single Al atom on unsupported pristine trigonal-prismatic (1H) monolayer WSe2 at 6% equibiaxial tensile strain
functional: HSE06+rVV10 on r2SCAN+rVV10 geometries
remark: not checked against measurements
cross-layer diffusion barrier from the global-minimum site: 2.68 eV

one molybdenum atom on an unsupported, defect-free monolayer of 1H-MoS2
functional: HSE06+rVV10 on r2SCAN+rVV10 geometries
remark: not checked against measurements; the saddle is unconfirmed; assumes that the spin changes freely; a lower state that displaces an atom of the sheet isn't counted
cross-layer diffusion barrier from the global-minimum site: 2.15 eV

one W atom on free-standing monolayer 1H-MoSe2 with two neighbouring empty Se columns
functional: RPBE on r2SCAN+rVV10 geometries
remark: not checked against measurements; leaving the opening costs more; a lower state that displaces an atom of the sheet isn't counted
cross-layer diffusion barrier from the global-minimum site: 0.89 eV

one Mn atom on a perfect GaS monolayer without a substrate
functional: HSE06+rVV10 on r2SCAN+rVV10 geometries
remark: not checked against measurements; assumes that the spin changes freely
cross-layer diffusion barrier from the global-minimum site: 1.33 eV

isolated Sc atom on a suspended pristine 1T-PtS2 monolayer
functional: r2SCAN+rVV10
remark: not checked against measurements
cross-layer diffusion barrier from the global-minimum site: 2.21 eV

one Ru atom on free-standing monolayer 1H-WS2 with one W vacancy
functional: HSE06+rVV10 on r2SCAN+rVV10 geometries
remark: not checked against measurements; leaving the opening costs more
cross-layer diffusion barrier from the global-minimum site: 5.65 eV

one rhenium atom on an unsupported, defect-free monolayer of 1H-MoTe2
functional: r2SCAN+rVV10
remark: not checked against measurements
cross-layer diffusion barrier from the global-minimum site: 3.62 eV

isolated Ti atom on unsupported graphene with a divacancy whose rim has 4 C sites occupied by O
functional: r2SCAN+rVV10
remark: not checked against measurements; leaving the opening costs more; a lower state that displaces an atom of the sheet isn't counted
cross-layer diffusion barrier from the global-minimum site: 2.27 eV

single Rh atom on Se-deficient freestanding monolayer GaSe, one Se atom removed from the top surface
functional: HSE06+rVV10 on r2SCAN+rVV10 geometries
remark: not checked against measurements; leaving the opening costs more
cross-layer diffusion barrier from the global-minimum site: 3.88 eV

Fe single atom + V_S(top) + V_S(bottom), nearest pair, in free-standing 1T-TiS2 monolayer
functional: RPBE on r2SCAN+rVV10 geometries
remark: not checked against measurements; the empty opening is metastable
cross-layer diffusion barrier from the global-minimum site: 1.53 eV

one copper atom on an unsupported, defect-free monolayer of 1H-MoTe2
functional: rev-vdW-DF2 on r2SCAN+rVV10 geometries
remark: not checked against measurements
cross-layer diffusion barrier from the global-minimum site: 0.94 eV

one molybdenum atom on free-standing monolayer 1H-WS2 with oxygen in place of one sulfur of the upper face
functional: r2SCAN+rVV10
remark: not checked against measurements; assumes that the spin changes freely; a lower state that displaces an atom of the sheet isn't counted
cross-layer diffusion barrier from the global-minimum site: 3.86 eV

Rh adatom on free-standing single-layer 1H-MoS2 with a 21.8° tilt boundary of 5- and 7-fold rings containing S-S bonds
functional: RPBE on r2SCAN+rVV10 geometries
remark: not checked against measurements; assumes that the spin changes freely; leaving the opening costs more
cross-layer diffusion barrier from the global-minimum site: 1.71 eV

Rh adatom on free-standing 1H-MoTe2 monolayer with a Mo monovacancy
functional: HSE06+rVV10 on r2SCAN+rVV10 geometries
remark: not checked against measurements; leaving the opening costs more
cross-layer diffusion barrier from the global-minimum site: 4.65 eV

one Ru atom on free-standing monolayer 1H-TaS2 with O in place of one S of the upper face
functional: r2SCAN+rVV10 on rev-vdW-DF2 geometries
remark: not checked against measurements; noisy, as this method makes the sheet falsely magnetic
cross-layer diffusion barrier from the global-minimum site: 3.75 eV

isolated Ga atom on a suspended pristine 1T-PtS2 monolayer
functional: r2SCAN+rVV10
remark: not checked against measurements
cross-layer diffusion barrier from the global-minimum site: 3.62 eV

one Pt atom on suspended single-layer 1H-MoTe2 with two vertically aligned Te vacancies, one per face
functional: r2SCAN+rVV10
remark: not checked against measurements; leaving the opening costs more
cross-layer diffusion barrier from the global-minimum site: 1.01 eV

one Ag atom on free-standing graphene with a divacancy
functional: r2SCAN+rVV10
remark: not checked against measurements; leaving the opening costs more
cross-layer diffusion barrier from the global-minimum site: 2.11 eV

single Ir atom on unsupported pristine trigonal-prismatic (1H) monolayer WSe2 at 6% equibiaxial tensile strain
functional: rev-vdW-DF2 on r2SCAN+rVV10 geometries
remark: not checked against measurements
cross-layer diffusion barrier from the global-minimum site: 1.49 eV

one Ta atom on free-standing monolayer 1H-MoS2 with two neighbouring empty S columns
functional: rev-vdW-DF2 on r2SCAN+rVV10 geometries
remark: not checked against measurements; leaving the opening costs more; a lower state that displaces an atom of the sheet isn't counted
cross-layer diffusion barrier from the global-minimum site: 1.84 eV

one Cu atom on free-standing monolayer GaSe with one Se vacancy in the upper face
functional: HSE06+rVV10 on r2SCAN+rVV10 geometries
remark: not checked against measurements; leaving the opening costs more
cross-layer diffusion barrier from the global-minimum site: 1.44 eV

1T-PtS2 monolayer, free-standing, with one top-side S point vacancy and one Mo atom
functional: rev-vdW-DF2 on r2SCAN+rVV10 geometries
remark: not checked against measurements; assumes that the spin changes freely; leaving the opening costs more; a lower state that displaces an atom of the sheet isn't counted
cross-layer diffusion barrier from the global-minimum site: 1.80 eV

Li adatom on free-standing 1H-MoTe2 monolayer with a Mo monovacancy
functional: HSE06+rVV10 on r2SCAN+rVV10 geometries
remark: not checked against measurements; assumes that the spin changes freely; leaving the opening costs more
cross-layer diffusion barrier from the global-minimum site: 1.23 eV

1T-TiS2 monolayer, free-standing, with one top-side S point vacancy and one W atom
functional: rev-vdW-DF2 on r2SCAN+rVV10 geometries
remark: not checked against measurements; a lower path may be missing; the highest hop lies on one face, not in the crossing
cross-layer diffusion barrier from the global-minimum site: 2.51 eV